DFT results

oxygen vacancy close to the Si(001)–SiO$_{2}$ interface in structural model 3, 0.9 Å into the Si from interface 1, total charge 0, reaction: among the atoms of Si-Si + NH3, a step that breaks N-H and forms Si-H
functional: r2SCAN+rVV10
remark: one path at one site in one model; a more direct path may be much lower; not checked against measurements
energy of the transition state relative to the neutral site alone and NH3 in the gas: -0.11 eV